- quartz (SiO$_2$) (P3$_1$21), at 20 GPa: GGA-PBE lattice parameter a 4.463 Å, unit-cell parameter c 5.176 Å, crystallographic density D$_x$ 3.352 g/cm³, average distance from each atom to its closest neighbor 1.606 Å, shortest O–X distance (X in the first shell) 1.606 Å, longest center-to-vertex distance in the O coordination polyhedron 1.619 Å; vs experiment: SiO2 (quartz, P3121) at ambient pressure: a = 4.903, c = 5.393 Å; SiO2 (β-quartz (low-temperature form, trigonal), P3121) at ambient pressure: density = 2.65 g/cm³ (293 K)
- Cd$_5$Se$_4$Te (I$\bar{4}$m2): GGA-PBEsol volume 29.4 Å³ per atom
- Au10SnBi (C2): GGA-PBE calculated E$_g$ 0.00 eV
- In$_2$PO$_5$ (P$\bar{1}$): GGA-PBEsol effective mass of electrons 0.61 m_e